First-principles data

The (11-20) surface of A-type Y2O3 in P-3m1 (5.5 Å film) was studied in PBEsol, where its electron affinity equals 1.64 eV. When Y2O3 (Ia-3) is measured, the electron affinity is 1.84 eV.

Within PBE0, the neutral B interstitial (Bᵢ) in rhombohedral Cr₂S₃ in R3̄ (30-atom cell) (remark: doubtful) is found to have a net spin magnetisation per cell of 1 Bohr magnetons.

CdZn3O4 in Amm2 was studied in PBEsol (remark: doubtful: the gap is so narrow that the bands may be inverted), where its electron effective mass m* equals 0.09 m_e.

Cu incorporated on the Zn sublattice (CuZn) (site 1 of 3) in trigonal Cd₃Zn₃S₅Te in P3m1 (1 in 9) was studied in PET-OMat-S (machine-learned potential), where its energy of substitution equals 1.46 eV.